Simulation summary

Q: What does HSE06 give for Hf3Sn7O20 [P2/m]?
A: The magnetic moment is 0.00 μB/atom.

Q: What does PBEsol give for Al6Ba4O13 [#217]?
A: The magnetic moment is 0.00 μB/atom.